DFT results

DD-r2SCAN predicts that a substitutional Co impurity at the Hf site in monoclinic HfO2 (overall spin moment 2 μB when the defect charge is +1, 3 μB when it is 0, metastable arrangement when it is 0) (remark: the same atoms are lower as another defect; the spin is unsure; a lower electronic state was found; the host also self-traps holes; such values missed their lab check) has a vertical photoionization energy for hole emission from charge state +1 of 2.21 eV.